With r²SCAN, we obtain for the (112) surface of GaMnNi2 (I4/mmm) a vacuum work function of 4.69 eV.
With r²SCAN, we obtain for the (100) surface of Ge3O8SiSr12 (I23) a vacuum work function of 2.15 eV.
Calculations on the (100) surface of cubic Laves phase Co2Sc with r²SCAN yield a vacuum work function of 3.67 eV.
Calculations on the (211) surface of LaCo2P4 (I4/mmm) (no spin) with GGA-PBEsol yield a vacuum work function of 4.27 eV.
Calculations on the (11-1) surface of AlBiS2 (P2/c) with r²SCAN yield a vacuum work function of 4.46 eV.
Calculations on the (103) surface of TaOsIr (Pnma) with r²SCAN yield a vacuum work function of 4.74 eV.
Calculations on the (310) surface of Cu2Mg3 (P4_2/mnm) with r²SCAN yield a vacuum work function of 3.90 eV.
Calculations on the (100) surface of Fe3Ga2 (C2/m) with r²SCAN yield a vacuum work function of 4.39 eV.
With r²SCAN, we obtain for the (010) surface of Ag3As2O7 (P21/c) a vacuum work function of 6.02 eV.
With r²SCAN, we obtain for the (111) surface of Hf2Ni (I4/mcm) (spin polarisation off) a vacuum work function of 3.81 eV.
With r²SCAN, we obtain for the (221) surface of Pt2CuIn (P4/mmm) a vacuum work function of 4.54 eV.
Calculations on the (10-11) surface of K3Na3Bi7Te14 (R-3) with r²SCAN+rVV10 yield a vacuum work function of 4.99 eV.
Calculations on the (20-21) surface of Al2IrV3 (P6/mmm) with GGA-PBEsol yield a vacuum work function of 4.63 eV.
With r²SCAN, we obtain for the (100) surface of SiW (Pnma) a vacuum work function of 5.14 eV.
Calculations on the (10-13) surface of CuO2Ti4 (P6_3/mmc) with r²SCAN yield a vacuum work function of 3.77 eV.
Calculations on the (0001) surface of N2TaY (P6_3/mmc) with r²SCAN yield a vacuum work function of 3.55 eV.
Calculations on the (331) surface of Ni20Al3B6 (Fm-3m) (no spin) with r²SCAN yield a vacuum work function of 4.68 eV.
Calculations on the (10-10) surface of alpha-manganese arsenide with r²SCAN yield a vacuum work function of 4.86 eV.
With r²SCAN, we obtain for the (012) surface of C2HfTa2 (Fddd) a vacuum work function of 3.64 eV.
With r²SCAN, we obtain for the (041) surface of LaNi4Ru (Cmmm) a vacuum work function of 3.65 eV.
With r²SCAN, we obtain for the (20-21) surface of Cr3GaW2 (P-3m1) a vacuum work function of 3.95 eV.
With r²SCAN+rVV10, we obtain for the (10-17) surface of CaLa4N3O2 (R-3m) a vacuum work function of 2.15 eV.
Calculations on the (001) surface of Cs2O10Sr2Ta3 (I4/mmm) with r²SCAN+rVV10 yield a vacuum work function of 2.17 eV.
Calculations on the (100) surface of Br2C3ScZr3 (P2/c) with r²SCAN yield a vacuum work function of 4.48 eV.
Measurements on Cu (Fm-3m) find a work function of 4.7 eV (photoelectric). With r²SCAN, we obtain for the (10-11) surface of hcp copper (P6_3/mmc) a vacuum work function of 4.61 eV.
With r²SCAN, we obtain for the (210) surface of HfMo (Pm-3m) a vacuum work function of 3.84 eV.
With r²SCAN, we obtain for the (103) surface of NiSn3Y (I4/mmm) (spin polarisation off) a vacuum work function of 3.80 eV.
With r²SCAN, we obtain for the (011) surface of Ge5Ru3Tm2 (Ibam) a vacuum work function of 4.33 eV.
Calculations on the (100) surface of Co5Ni2Pt5 (P21/m) with r²SCAN yield a vacuum work function of 5.07 eV.
With GGA-PBEsol, we obtain for the (100) surface of N3Nb2 (P-4m2) a vacuum work function of 3.59 eV.
With GGA-PBEsol, we obtain for the (221) surface of B2 HfIr (Pm-3m) a vacuum work function of 3.78 eV.
Calculations on the (103) surface of AcB2Ni2 (I4/mmm) (spin polarisation off) with GGA-PBEsol yield a vacuum work function of 3.54 eV.